Simulation summary

gaseous PbH4 (name: lead tetrahydride) was studied in ωB97X-D3(BJ), where its zero-point energy equals 0.686 eV, its lowest vibrational frequency in the harmonic approximation equals 638 1/cm and its highest harmonic frequency ω_max equals 1930 1/cm.
gaseous GaMe2 (name: dimethylgallium) was studied in ωB97X-D3(BJ), where its zero-point energy equals 1.914 eV.